trigonal InAl$_{2}$NAs$_{2}$ in P3m1, No. 156, (11$\bar{2}$0) facet, d$_{slab}$ = 9.6 Å | r2SCAN | IP 5.42 eV
monoclinic CoVO$_{4}$ in C2/m, No. 12, (100) facet, d$_{slab}$ = 16.6 Å | r2SCAN | IP 8.23 eV
Cl$_{4}$Cs$_{2}$I$_{2}$Pd(100) slab in I4/mmm, film thickness 4.0 Å | HSE06 | IP 6.99 eV
trigonal CdHg$_{2}$ZnS$_{4}$ in P3m1, No. 156, (11$\bar{2}$0) facet, d$_{slab}$ = 4.0 Å | r2SCAN+rVV10 | IP 6.00 eV